According to r²SCAN, cubic OsTcZr2 [Fm-3m] has a density of 11.15 g/cm³, an energy above competing phases of -10 meV/atom, a cohesive energy of 7.00 eV/atom and a states at Fermi level of 0.56 per eV per atom.

At the r²SCAN level, rhombohedral Al4Zr2C5 [R-3m] shows a density of 4.40 g/cm³, an energy above competing phases of 29 meV/atom, a cohesive energy of 6.31 eV/atom and a states at Fermi level of 0.17 per eV per atom.

At the r²SCAN level, orthorhombic HfIr2Si [Pnma] shows a density of 16.01 g/cm³, a cohesive energy of 7.31 eV/atom and a states at Fermi level of 0.54 per eV per atom.

At the r²SCAN level, Pb8Te [I4/mmm] shows a density of 10.54 g/cm³, an energy above competing phases of 111 meV/atom, a cohesive energy of 2.75 eV/atom and a states at Fermi level of 0.60 per eV per atom.

At the r²SCAN+U level, tetragonal FeLaSrO4 [I4mm] shows a density of 6.04 g/cm³ and an energy above competing phases of 11 meV/atom.

According to r²SCAN, tetragonal Ga2ZnSiP4 [I-42m] has a density of 3.78 g/cm³, an energy above competing phases of 1 meV/atom and a cohesive energy of 3.63 eV/atom.

According to r²SCAN+rVV10, HgCd2S3 [Cc] has a density of 5.72 g/cm³, an energy above competing phases of 18 meV/atom and a cohesive energy of 2.69 eV/atom.

According to r²SCAN+rVV10, triclinic PtBi7Sb24Se48 [P1] has a density of 6.13 g/cm³, an energy above competing phases of 42 meV/atom, a cohesive energy of 3.05 eV/atom and a states at Fermi level of 0.15 per eV per atom.

At the r²SCAN+rVV10 level, rhombohedral CuSr2O2Br [R-3m] shows a density of 4.43 g/cm³, an energy above competing phases of 22 meV/atom and a cohesive energy of 4.83 eV/atom.

At the r²SCAN level, L21 GaZrNi2 (spin-paired calculation) shows a density of 8.30 g/cm³, a cohesive energy of 4.98 eV/atom and a states at Fermi level of 0.803 per eV per atom.

According to GGA-PBEsol, tetragonal TiHf2N3 [I4/mmm] has a density of 11.42 g/cm³ and a states at Fermi level of 0.34 per eV per atom.

According to r²SCAN, monoclinic Ti8O9 [C2/m] has a density of 5.17 g/cm³, an energy above competing phases of 146 meV/atom, a cohesive energy of 6.47 eV/atom and a states at Fermi level of 0.26 per eV per atom.

At the r²SCAN level, monoclinic HgAg4Ge2S7 [Cc] shows a density of 5.24 g/cm³, an energy above competing phases of 0 meV/atom and a cohesive energy of 3.17 eV/atom. Measurements on it find a density of 5.321 g/cm³ (monoclinic, X-ray density).

According to r²SCAN, hexagonal AgPt6KB2 [P6/mmm] has a density of 14.70 g/cm³, an energy above competing phases of 16 meV/atom, a cohesive energy of 5.32 eV/atom and a states at Fermi level of 0.32 per eV per atom.

At the r²SCAN level, monoclinic lanthanum pentaphosphide [P21/m] shows a density of 3.72 g/cm³, an energy above competing phases of -14 meV/atom and a cohesive energy of 4.18 eV/atom.

At the GGA-PBEsol level, tetragonal AgPd2Ca [I4/mmm] shows a density of 8.64 g/cm³, an energy above competing phases of 78 meV/atom and a states at Fermi level of 0.37 per eV per atom.